{"compound": "InGaZnO₄ (amorphous, quench rate = 270 K/ps)", "system": "O atom (bonded to 3 In and 1 Zn; 2.95 Å from the defect) at an O vacancy (charge +2; the missing O was bonded to 1 In and 3 Zn; nearest metals Zn at 1.9 Å, Zn at 2.1 Å, In at 2.6 Å, Zn at 2.9 Å and Ga at 3.3 Å)", "method": "r2SCAN meta-GGA", "remark": "such values missed their lab check; a learned potential made the glass; includes a lasting rearrangement of the glass", "quadrupole coupling C_Q of ¹⁷O [MHz]": -1.97, "field-gradient asymmetry η": 0.59}